Computed values

Crystal  Space group  Case  Method  Remark  Result
amorphous In-Ga-Zn oxide (In:Ga:Zn = 3:2:1)  -  Ga atom (bonded to 6 O; 3.79 Å from the defect) at interstitial H (charge +1; as a hydroxyl; nearest metals In at 2.6 Å, Ga at 2.6 Å, In at 2.8 Å, In at 3.1 Å and In at 3.1 Å)  r2SCAN  such values missed their lab check; a learned potential made the glass; includes a lasting rearrangement of the glass  quadrupole interaction constant C_Q of the ⁷¹Ga nucleus -12.2 MHz; electric-field-gradient (EFG) asymmetry η 0.56
the reaction cyclo[CH(SiH3)CHCHCHCH]* → (Cp)* + SiH3* on Si-terminated CoSi2(111)  -  -  rev-vdW-DF2  not checked against measurements  reaction energy at infinite separation of the adsorbed species -0.69 eV
amorphous InGaZnO4 (cooled at 3 K/ps)  -  In atom (with a share of the trapped electrons; neighbours O at 2.11, 2.26, 2.28 and 2.52 Å; nearest metal Ga at 2.64 Å; 2.87 Å from the defect) at interstitial H (charge -1; as a hydroxyl; nearest metals Ga at 2.4 Å, Ga at 2.4 Å, In at 2.6 Å, In at 2.7 Å and In at 2.9 Å)  HSE06 ΔSCF on r2SCAN geometries  not checked against measurements; a learned potential made the glass; metals trap two of the electrons, and in HSE06 such forms are almost never as stable as charge +1; without the cell's charged background, about 0.2 eV higher per unit of positive charge  In 3d core-level binding energy shift relative to the In average in the defect-free film -0.38 eV
aqueous cleavage of the Si-B bond of Si(OH)3-BH3⁻ (a cluster model of boron-doped silicon) by water  -  3 additional explicit water molecules, pure water, direct pathway without an adduct  B3LYP-D4/C-PCM  this method missed its lab check  G(top) − G(bottom) at 25 °C for the two points that set the ωB97M-V barrier 121.4 kJ mol⁻¹
one Mo atom on free-standing monolayer 1H-MoSe2 with a vacancy of one Mo and three of its Se neighbours (cut from the upper face)  -  where it lands from above  r2SCAN+rVV10  -  Bader charge of Mo 0.80 e; Hirshfeld magnetic moment of Mo 0.00 Bohr magnetons; total spin moment M_tot 0 Bohr magnetons; shortest Mo-Se distance 2.48 Å; shortest Mo-Mo separation 2.64 Å
Ni(cyclo[CCHCHCHCH])Cp adsorbed on Ni-terminated δ-Ni2Si(100) (axes b < a < c)  -  -  rev-vdW-DF2  -  net atoms-in-molecules (AIM) charge of the adsorbate -0.76 e; work function change upon adsorption at one adsorbate per 1.57 nm² -0.72 eV; highest harmonic vibrational frequency of the adsorbate 3106 cm^-1
gas-phase dissociative electron attachment e⁻ + SiCl(NMe2) → Si(NMe2)⁻ + Cl  -  -  r2SCAN-D4//ωB97X-D3(BJ)  not checked against measurements; a ground state's spin is unsure  thermodynamic threshold (T = 0 K) 4.17 eV
δ′-Al3Li  Pm-3m  -  RPBE + Boltzmann transport with electron-phonon scattering  the same calculation in r2SCAN missed its lab check  ρph(295 K) 5.04 μΩ-cm; phonon-limited electron mean free path at 295 K, calculated as ρλ divided by the phonon-limited resistivity 16.2 nm
La-substituted wurtzite GaN (33.3% cation-site substitution)  -  (0001) film, εxx = εyy = +3%, single SQS cell (Ga32La16N48), single ferroelectric domain  PBEsol  the same calculation in r2SCAN+rVV10 missed its lab check  effective piezoelectric coefficient d33,f of a clamped film along the film normal 6.84 pm/V
lone Ag adatom at a step of Cu(100) whose edge runs along a close-packed row  -  -  transition-state theory on RPBE with r2SCAN+rVV10's prefactor  the same calculation in r2SCAN+rVV10 missed its lab check on barriers  hopping rate per path along the step edge, at its foot, at 25 °C 1.4e+09 s⁻¹; hopping rate per path along the step edge, at its foot, at 100 °C 6.3e+09 s⁻¹; hopping rate per path along the step edge, at its foot, at 250 °C 3.4e+10 s⁻¹; hopping rate per path along the step edge, at its foot, at 400 °C 8.8e+10 s⁻¹
bare α-quartz SiO2(0001), closed by siloxane bridges  -  etch step (*O)4Si + H2O(g) → (*O)3Si(OH) + *OH (H2O breaking the Si-O back bond), cell area 1.44 nm²  HSE06-D3(BJ)//r2SCAN+rVV10 with a ωB97M-V cluster correction  not checked against measurements  adsorption energy E_ads before reaction (negative = exothermic) -0.18 eV; reaction energy from separated reactants to product 1.76 eV
diamond cubic Si  Fd-3m  As on Si's site next to Ge on Si's site, charge +1, atom: As with 3 Si at 2.41 to 2.42 Å and 1 Ge at 2.48 Å, part of the defect  r2SCAN ΔSCF  such values missed their lab check; one k-point can split like atoms by about 0.3 eV  As 3d binding energy minus that of arsenic substituting for silicon in charge state +1 -0.06 eV; initial-state component of the As 3d XPS chemical shift, referenced to arsenic substituting for silicon in the +1 charge state -0.04 eV; final-state contribution to the As 3d core-level shift relative to As on the Si site in charge state +1 -0.02 eV
rocksalt-structured Al0.83Sc0.17N with substitutional La at a cation fraction of 4.17%  -  0 GPa, Al38Sc8La2N48 quasirandom supercell, single configuration  r2SCAN+rVV10  not checked against measurements  a-axis lattice constant 4.211 Å
an O vacancy near the interface of amorphous SiO2 on amorphous InGaZnO4  -  3.2 Å into the amorphous SiO2 from interface 1, at a site bonded to 2 Si  HSE06  one site in one model; shallow levels aren't counted; includes a wider rearrangement of the stack  equilibrium charge state over the entire bandgap of amorphous InGaZnO4 2 e
dissociation of adsorbed OH into H and O adatoms on Si-terminated IrSi(011) (lattice constants b < a < c)  -  -  RPBE//rev-vdW-DF2  not checked against measurements  reaction energy at infinite separation of the adsorbed species 1.20 eV
vacancy-compensated Gd-doped ZrO2 (monoclinic, P21/c) with 12.5% Gd on cation sites and 3.12% vacancies on O sites  -  0 GPa, Zr28Gd4O62 quasirandom supercell, single configuration  r2SCAN+rVV10  -  CN_eff(Gd) 6.7; average first-shell bond length of Gd 2.313 Å; CN_eff(Zr) 6.5; average first-shell bond length of Zr 2.137 Å; CN_eff(O) 3.4; average first-shell bond length of O 2.150 Å
annealed fcc Ir(111) surface with 7.8 randomly deposited C atoms per nm²  -  averaged over 2 independent structures, in-plane cell area 102 Å²  LAK + Boltzmann transport  the same calculation in r2SCAN missed its lab check  diffusivity of surface scattering, 1 - p (0 if perfectly specular) 0.817; thickness-normalized surface resistivity contribution, Δρ·t per surface, thick film 4.84 μΩ cm nm
baddeleyite-type hafnia  -  complex of fluorine on the oxygen site and nitrogen on the oxygen site (F_O–N_O), most favourable atomic arrangement for each defect charge  HSE06  not checked against measurements  (-/0) level relative to the valence band maximum 5.66 eV; shift per unit pressure of the (0/-1) defect level measured from the valence band edge, ET − EV 14 meV/GPa; shift per unit pressure of the (0/-1) trap depth measured from the conduction band edge, EC − ET -13 meV/GPa
bare (111) surface of Cu2O  -  ordered monolayer of the thiol C12H23F3S (R-SH → RS* + H*, R = 12,12,12-trifluorododecyl, H* on a surface anion), 2.15 molecules/nm², 2 per cell  rev-vdW-DF2  this kind of calculation missed its lab check; such tilts were far too large; a non-stoichiometric surface may be more stable; includes a rearrangement of the surface  mean tilt angle θ of the tails relative to the surface normal 67.5 °
bare RuAl(110)  -  Cl atom (in Cl2Si; bonded to Si; one of 2 alike) of reacted SiHCl3 (split into Cl2Si (on Ru), H (on Ru) and Cl (on Al and Ru)), coverage 1.00 per nm²  r2SCAN on r2SCAN+rVV10 geometries  other products may be lower  ground-state partial charge on Cl from Bader analysis -0.75 e; Bader charge on Cl in the core-hole state, including the charge of the hole -0.07 e; gain in QTAIM electron population of the adsorbate due to the core hole (exaggerates the charge transfer) 0.75
clean AlN(11-20) surface  -  reaction In (adatom) + Al (top layer) → In (top layer) + Al (adatom) (an adatom's exchange into the top layer), 1.07 nm² supercell  transition-state theory on rev-vdW-DF2//r2SCAN+rVV10  not checked against measurements  common logarithm of the rate constant in s⁻¹ for going from an intermediate over the barrier at 1100 °C 1.4; common logarithm of the rate constant in s⁻¹ for going from an intermediate over the barrier at 1350 °C 3.2; common logarithm of the rate constant in s⁻¹ for going from an intermediate over the barrier at 1600 °C 4.5
a-InGaZnO (In:Ga:Zn = 3:1:2)  -  In atom (bonded to 6 O; 2.63 Å from the defect) at interstitial H (charge +1; as a hydroxyl; nearest metals Ga at 2.4 Å, In at 2.6 Å, In at 2.6 Å, Zn at 2.7 Å and In at 2.8 Å)  HSE06 on r2SCAN geometries  such values missed their lab check, which had only other elements; a learned potential made the glass  quadrupole coupling constant C_Q of ¹¹⁵In -146 MHz
electron-impact ion-pair formation from gas-phase BrF4 giving BrF3⁺ and F⁻  -  -  B2GP-PLYP-D3(BJ)//ωB97X-D3(BJ)  not checked against measurements  thermodynamic threshold (T = 0 K) 9.76 eV
near-interface Ga dangling bond backed by three N, SiO2 on the polar faces of Al0.25Ga0.75N  -  0.6 Å into the Al0.25Ga0.75N from interface 1, the metal face, (0001), of Al0.25Ga0.75N against SiO2, total charge 0, reaction: Ga• + H2 → Ga-H + H  r2SCAN  one path at one site in one model; the H2 is bound to the site; the released atom ends up bonded, not free; only H's modes are counted; not checked against measurements  zero-point energy contribution to the forward reaction barrier for hydrogen (¹H) -0.170 eV; forward-barrier shift from zero-point motion with deuterium -0.121 eV; ΔZPE of the reverse barrier with hydrogen -0.217 eV; zero-point vibrational energy correction to the reverse activation barrier, deuterium isotope -0.153 eV; change in reaction energy due to zero-point energy, for hydrogen 0.046 eV; zero-point energy contribution to ΔE of reaction, with deuterium 0.033 eV
amorphous Al2O3 between Mo(110) electrodes  -  O atom (bonded to 4 Al at 1.82 to 2.08 Å; 3.1 Å into the amorphous Al2O3 from the electrode's outer plane) in a stack  PBEsol ΔSCF on r2SCAN geometries  atoms' shifts narrowly missed their lab check; one small model of the interface; the stack has a lower, rebuilt form; the shift's zero is unsure by a few tenths of an eV  ΔBE(O 1s) vs. the mean in amorphous Al2O3 at 3–5.5 Å from the metal 0.00 eV; initial-state O 1s core-level BE shift (zero at the mean line 3–5.5 Å from the metal in amorphous Al2O3) 0.02 eV; core-hole screening contribution to the O 1s shift with respect to the average line in the amorphous Al2O3 between 3 and 5.5 Å from the metal -0.02 eV
Pt(CH3C(O)CHC(CH2)O) adsorbed on Pt(111)  -  -  rev-vdW-DF2  this method missed its lab check  formation energy w.r.t. Pt(s) + CH4(g) + H2O(g) + H2(g) 5.64 eV
bare TiN(100)  -  reaction [C4H7O]* + Ru(chd)(CO)3 → [C4H7O]Ru(chd)(CO)2* + CO (Ru(chd)(CO)3 = tricarbonyl(1,3-cyclohexadiene)ruthenium) at a full inhibitor layer of butanal (bound by butanal → C4H7O* + ½ H2; 5.6 per nm²), less one molecule per cell,, 1.78 nm² cell, gas at 10 Pa  transition-state theory on r2SCAN+rVV10  not checked against measurements; its electronic state is in doubt; with estimated vibrations  log10(A / s⁻¹) for the reaction from the adsorbed state at 250 °C 11.3; decadic logarithm of the rate coefficient in s⁻¹ for reaction out of the adsorbed state at 250 °C -12.2
polar Pca2₁ phase of HfO2 with 3.12 cat.% Sc and 3.12 cat.% Nb  -  0 GPa, Hf30ScNbO64 quasirandom supercell, single configuration  r2SCAN+rVV10  not checked against measurements  mean electronic dielectric constant 4.79
CF adsorbed on Ru(0001)-(2×2)-O with 0.25 ML O in hcp hollows  -  coverage 0.99 per nm², reacted: split into CO (with O from the surface, on Ru) and F (on Ru), 1 C-F bond opened  rev-vdW-DF2  not checked against measurements; other products may be lower  adsorption energy with surface reaction, referenced to the gas-phase molecule (exothermic negative) -5.49 eV
zinc-blende silicon carbide  -  C vacancy, q = +2  PBEsol (partly with r2SCAN force constants) + T-matrix  not checked against measurements; the defect's scattering is probably a little low; a weak resonance can come from the cell's size; from a small supercell, whose images affect the defect strongly; a lower structure may have been missed; this charge state may not be the stable one  resonant frequency of phonon–defect scattering 5.5 THz
S vacancy near the interface of amorphous HfO2 on one-layer WS2  -  1.5 Å into the monolayer WS2 from interface 1, total charge 0, reaction: the S vacancy + H2 → 2 H on its cations  HISS  one path at one site in one model; a lower spin state wasn't relaxed; not checked against measurements  barrier for the forward reaction 0.58 eV; reverse barrier 1.28 eV
lutetium tritelluride (LuTe3)  Cmcm  r²SCAN geometry, a < c < b setting  r2SCAN + SOC  without dispersion, so weakly bound layers or chains may lie too far apart  average Fermi velocity 14.8 ×10⁵ m/s